Simulation summary

According to r2SCAN, Hg₂Cd₃S₄Te in R3m (+2.25% biaxial strain in (101̄0), no Poisson relaxation) has a strain-induced change in total energy of 9.239 meV/atom and a mean biaxial stress (tension positive) of 2.487 GPa. At the rVV10 level, La₂SnBr₂ in R3̄m (-2% biaxial strain parallel to (0001)) shows a strain-induced change in total energy of 5.472 meV/atom and a mean biaxial stress (tension positive) of -1.219 GPa. At the r2SCAN+rVV10 level, Hf₂SnSe₆ in C2/m (+3.6% [010]/[100] shear strain) shows a strain-induced change in total energy of 2.324 meV/atom and a shear stress component of 0.786 GPa. According to SevenNet-l3i5 (machine-learned potential), Sr3WO6 in C2/m (+2% biaxial strain in the (010) plane) has a strain-induced change in total energy of 7.079 meV/atom and a mean biaxial stress (tension positive) of 3.543 GPa. At the PET-OMat-S+D3(BJ) (machine-learned potential) level, KNaSr₂Cl₆ in R3 (uniaxially strained by +1.5% along [112̄0]) shows a strain-induced change in total energy of 0.424 meV/atom and a uniaxial normal stress (compression negative) of 0.308 GPa. At the PET-OMat-S (machine-learned potential) level, MnCo₄In₃ in R3̄m (+0.5% biaxial strain parallel to (0001)) shows a strain-induced change in total energy of 0.610 meV/atom and a mean biaxial stress (tension positive) of 1.351 GPa. According to r2SCAN+D3(BJ), ScTaS₄ in P2/m (+2.4% biaxial strain parallel to (100)) has a strain-induced change in total energy of 12.31 meV/atom and a mean biaxial stress (tension positive) of 3.754 GPa. At the PBEsol level, Y₂C₃N₆ in C2/m (uniaxially strained by +1% along [010]) shows a strain-induced change in total energy of 0.354 meV/atom and a uniaxial normal stress (compression negative) of 1.042 GPa. At the r2SCAN level, Ba₂BiBr in R3̄m (-3% biaxial strain in (0001), no Poisson relaxation) (remark: doubtful: two programs disagree under PBEsol) shows a strain-induced change in total energy of 16.03 meV/atom. At the SG4 level, CuHg2AlSe4 in Cm (+2% uniaxial strain along [001]) shows a strain-induced change in total energy of 1.291 meV/atom and a uniaxial normal stress (compression negative) of 0.803 GPa. According to MACE-MPA-0+D3(BJ) (machine-learned potential), Ga₅As₂Sb₃ in I4̄m2 (uniaxially strained by +1.6% along [110]) has a strain-induced change in total energy of 0.877 meV/atom and a uniaxial normal stress (compression negative) of 0.686 GPa. According to PET-MAD-S 1.6 (machine-learned potential), HfSnS₂Te₂ in Imma (+1.2% biaxial strain parallel to (001)) has a strain-induced change in total energy of 1.486 meV/atom and a mean biaxial stress (tension positive) of 0.708 GPa. At the PET-OMat-S (machine-learned potential) level, In₂Al₆AsPSb₆ in Cm (-3% biaxial strain parallel to (001)) shows a strain-induced change in total energy of 18.44 meV/atom and a mean biaxial stress (tension positive) of -3.408 GPa. According to r2SCAN, Ti3Nb2V2N7 in R3m (+0.75% biaxial strain in the (0001) plane) (remark: doubtful) has a strain-induced change in total energy of 1.510 meV/atom. According to PET-MAD-S 1.6 (machine-learned potential), Ag₃AsO₄ in P4̄3n (-3% biaxial strain parallel to (001)) has a strain-induced change in total energy of 6.749 meV/atom and a mean biaxial stress (tension positive) of -2.499 GPa. According to BKS (force field), β-cristobalite SiO₂ in I4̄2d (-1.2% biaxial strain parallel to (100)) (remark: doubtful) has a strain-induced change in total energy of 1.331 meV/atom and a mean biaxial stress (tension positive) of -0.903 GPa. At the PET-MAD-S 1.6+D3(BJ) (machine-learned potential) level, Na3TeF in Pm-3m (+1.5% biaxial strain in the (001) plane, other dimensions held) shows a strain-induced change in total energy of 2.575 meV/atom and a mean biaxial stress (tension positive) of 1.388 GPa. According to PBEsol, Mg6GeO8 in Fm-3m (+0.8% biaxial strain in the (001) plane) has a strain-induced change in total energy of 0.997 meV/atom and a mean biaxial stress (tension positive) of 2.214 GPa. At the TM level, CaPdPO₆ in P312 (-1.2% biaxial strain parallel to (0001)) shows a strain-induced change in total energy of 3.670 meV/atom and a mean biaxial stress (tension positive) of -3.985 GPa. At the PBEsol level, Ti₄AlN₃ MAX phase (+2.4% biaxial strain in (0001), no Poisson relaxation) shows a strain-induced change in total energy of 19.74 meV/atom and a mean biaxial stress (tension positive) of 11.52 GPa. According to SevenNet-l3i5 (machine-learned potential), rock-salt YN in Fm-3m (+2.25% shear strain between [001] and [110]) has a strain-induced change in total energy of 2.635 meV/atom and a shear stress component of 2.519 GPa. According to PBEsol, SnGe₂C₃Si₂ in P1 (-1.2% biaxial strain parallel to (001)) has a strain-induced change in total energy of 3.398 meV/atom and a mean biaxial stress (tension positive) of -3.113 GPa. According to r2SCAN, In6AlP5Sb2 in R3m (+2.4% biaxial strain in the (0001) plane) has a strain-induced change in total energy of 11.71 meV/atom and a mean biaxial stress (tension positive) of 2.769 GPa. According to r2SCAN, Cu₂ZnCdGa₂S₆ in P1 (+2.4% biaxial strain parallel to (001)) (remark: doubtful: two programs disagree under PBEsol) has a strain-induced change in total energy of 10.66 meV/atom.